Calculated properties

A substitutional Zn impurity at the Cu site in AuCuZr [P-6m2] (1 out of 12) was studied in HSE, where its density of states N(E) averaged over approximately E_F ± 0.4 eV equals 0.494 states/eV per atom. Within r²SCAN, neutral Ag on the Co site in AgCoCu3 [I4mm] (25-site supercell) (remark: doubtful: the cells may be in different spin or electronic states, so their differences needn't come from the stated change) is found to have a density of states N(E) averaged over approximately E_F ± 0.4 eV of 0.398 states/eV per atom and a spin polarisation in the vicinity of the Fermi level of -34.58 %. A neutral Sr vacancy defect in Br3SbSr3 [Pm-3m] (28-atom supercell, referenced to the pure elements) was studied in HSE (remark: doubtful: it includes the strain energy of another functional's geometry), where its E_form equals 5.07 eV. Al2InPd8 (1 0 0) [C2/m] (12.9 Å thick film) was studied in GGA-PBEsol, where its density of states N(E) averaged over approximately E_F ± 0.2 eV equals 0.441 states/eV per atom. Within r²SCAN, TaW2MoP4 [P-6m2] is found to have a formation energy of -0.64 eV/atom. A substitutional Si impurity at the Ga site in Cu9Ga2Sc [R-3m] (1 out of 8) was studied in GGA-PBEsol, where its length of lattice vector a equals 4.826 Å, its cell length c equals 23.40 Å, its average distance from the dopant site to its 16 nearest neighbors equals 2.859 Å and its relative change in volume per atom equals -0.244 %. A neutral Cu interstitial in Zr6CoCl15 [Im-3m] (44-atom cell) was studied in r²SCAN, where its total spin magnetic moment of the cell equals 1.002 μ_B and its largest local spin magnetic moment μ_spin equals 0.447 μ_B. Within r²SCAN, Cd4STe5Zn2 [Cm] is found to have a calculated widest gap in the density of states around E_F of 1.069 eV and a calculated energy gap between occupied and unoccupied states of 1.069 eV. Within LDA, AgOSeY (11-20) [R-3m] (9.9 Å thick film) (remark: doubtful: it includes the strain energy of another functional's geometry) is found to have a specific surface energy of 0.80 J m-2. A neutral U vacancy defect in AsSbU [P4/nmm] (24-site supercell) was studied in r²SCAN, where its density of states N(E) averaged over approximately E_F ± 0.4 eV equals 0.909 states/eV per atom, its spin polarisation in the vicinity of the Fermi level equals 15.21 % and its largest local spin magnetic moment μ_spin equals 2.056 μ_B. A neutral Si vacancy (5-fold site) in EuRhSi3 [I4mm] (25-atom cell, from the pure elements) was studied in r²SCAN (remark: doubtful: it includes the strain energy of another functional's geometry), where its E_form equals 1.83 eV. The (110) surface of Pd8SbSe2 [C2/m] (7.7 Å film) was studied in LDA, where its electron work function equals 4.95 eV.